CdPtF6 (space group R-3) was studied in r2SCAN, where its me* (∥ ab) equals 3.3 m_0 and its electron effective mass along c equals 1.7 m_0.

Within r2SCAN+U, NaGeWO5 (space group C2/c) is found to have an effective electron mass at 3° to the c direction of 0.98 m_0, an electron mass parallel to the b-axis of 5.2 m_0 and a me* (3° from a*) of 5.9 m_0.

Sn4(C2O4)(PO4)2 (space group P21/c) was studied in r2SCAN, where its me*[100] equals 4.7 m_0.

Within r2SCAN, RaZrV2O8 (space group P-3m1) is found to have a me* (∥ ab) of 1.0 m_0 and an electron effective mass along c of 3.5 m_0.

Ag2ZrF6 (space group P42/mnm) was studied in r2SCAN, where its me* (∥ ab) equals 0.64 m_0 and its electron effective mass along c equals 0.62 m_0.

Cs2Li2RhO4 (space group Immm) was studied in r2SCAN, where its electron effective mass along c equals 12 m_0, its me*[100] equals 14 m_0 and its electron mass parallel to the b-axis equals 42 m_0.

LaNCl3 (space group P-1) was studied in r2SCAN+rVV10, where its conduction-band effective mass at 15° to the b direction equals 2.8 m_0 and its me*[100] equals 7.0 m_0.

LaTa(PO4)2(SO4) (space group Cc) was studied in r2SCAN, where its electron effective mass along c equals 2.6 m_0 and its electron mass parallel to the b-axis equals 6.6 m_0.

silver tantalate (space group R-3) was studied in r2SCAN, where its me* (∥ ab) equals 1.8 m_0 and its electron effective mass along c equals 0.43 m_0.

Within r2SCAN+rVV10, AuInSe2 (space group C2) is found to have an effective mass of electrons at an angle of 4° to [10−1] of 0.18 m_0, an electron mass parallel to the b-axis of 0.56 m_0 and an effective mass of electrons at an angle of 17° to [101] of 0.87 m_0.

MnPtTeO6 (space group P-31c) was studied in r2SCAN+U, where its me* (∥ ab) equals 1.4 m_0 and its electron effective mass along c equals 2.2 m_0.

CsSrGaSe3 (space group Cmcm) was studied in r2SCAN+rVV10, where its me*[100] equals 0.19 m_0, its electron effective mass along c equals 0.46 m_0 and its electron mass parallel to the b-axis equals 0.86 m_0.

Within r2SCAN+rVV10, BaTaNbS6 (space group P3) is found to have a me* (∥ ab) of 1.3 m_0 and an electron effective mass along c of 1.8 m_0.

Within r2SCAN, EuPtSbO6 (space group P-31c) is found to have a me* (∥ ab) of 13 m_0 and an electron effective mass along c of 5.2 m_0.

SnW(PO4)2 (space group C2/m) was studied in r2SCAN+U, where its conduction-band effective mass along the bc-plane normal equals 13 m_0 and its electron mass parallel to the b-axis equals 30 m_0.

Within r2SCAN+rVV10, Pb2CuO2BrCl (space group Cm) is found to have an effective electron mass at 20° to the c direction of 1.3 m_0, an electron mass parallel to the b-axis of 1.5 m_0 and a me* (20° from a*) of 5.1 m_0.

SrCa7Mn6Ti2O24 (space group Amm2) was studied in r2SCAN+U, where its me*[100] equals 0.33 m_0, its electron effective mass along c equals 0.83 m_0 and its electron mass parallel to the b-axis equals 0.84 m_0.

Within r2SCAN+rVV10, Cs2Se4S (space group P-1) is found to have an effective mass of electrons at an angle of 2° to [011] of 0.26 m_0, an effective mass of electrons at an angle of 10° to [110] of 1.1 m_0 and an effective mass of electrons at an angle of 19° to [1−11] of 3.2 m_0.

K2Mn(PO4)2 (space group P-3) was studied in r2SCAN+U, where its me* (∥ ab) equals 26 m_0.

copper molybdate-III was studied in r2SCAN, where its me* (25° from a*) equals 2.3 m_0, its conduction-band effective mass 34° off the ac-plane normal equals 5.1 m_0 and its effective electron mass at 33° to the c direction equals 23 m_0.

MgMn2(PO4)2F2 (space group P1) was studied in r2SCAN+U, where its me*[100] equals 2.4 m_0 and its effective mass of electrons at an angle of 10° to [01−1] equals 15 m_0.

Within r2SCAN, Ca2GdRuO6 (space group Pc) is found to have an electron mass parallel to the b-axis of 1.3 m_0 and a me*[100] of 2.4 m_0.

MgCoIO6 (space group P312) was studied in r2SCAN, where its me* (∥ ab) equals 1.9 m_0 and its electron effective mass along c equals 1.9 m_0.

Ba3Al2As4 (space group C2/c) was studied in r2SCAN+rVV10, where its electron mass parallel to the b-axis equals 0.71 m_0, its effective electron mass at 3° to the c direction equals 0.78 m_0 and its me* (3° from a*) equals 1.8 m_0.

Within r2SCAN+rVV10, C16H22Br2N2 (space group P-1) is found to have an electron m* at 6° relative to the a axis of 4.0 m_0, an effective mass of electrons at an angle of 16° to the normal of the ab plane of 13 m_0 and a conduction-band effective mass 2° off the ac-plane normal of 22 m_0.

Y3Ga5TiO14 (space group P321) was studied in r2SCAN, where its me* (∥ ab) equals 40 m_0 and its electron effective mass along c equals 0.96 m_0.

Within r2SCAN+rVV10, K2Cd2SeS2 (space group C2/m) is found to have an effective mass of electrons at an angle of 22° to [101] of 0.21 m_0, an electron mass parallel to the b-axis of 0.29 m_0 and an effective mass of electrons at an angle of 12° to [10−1] of 0.37 m_0.

Na2CuMnCl6 (space group P1) was studied in r2SCAN+U, where its [110]-direction electron mass equals 7.2 m_0 and its effective electron mass at 18° to the c direction equals 27 m_0.

ZrAl2B28 (space group P1) was studied in r2SCAN, where its effective mass of electrons at an angle of 11° to [10−1] equals 0.56 m_0, its effective mass of electrons at an angle of 21° to [101] equals 1.6 m_0 and its conduction-band effective mass at 13° to the b direction equals 1.6 m_0.

Within r2SCAN+rVV10, RbCeBeSe3 (space group P21/m) is found to have an electron mass parallel to the b-axis of 13 m_0 and a conduction-band effective mass along the bc-plane normal of 43 m_0.

Within r2SCAN+rVV10, C11H11AgN2O3S (space group P-1) is found to have a me*[100] of 0.86 m_0 and an electron effective mass m* parallel to the reciprocal axis b* of 11 m_0.

ZnGa2SiAs4 (space group I-42m) was studied in r2SCAN, where its me* (∥ ab) equals 0.15 m_0 and its electron effective mass along c equals 0.16 m_0.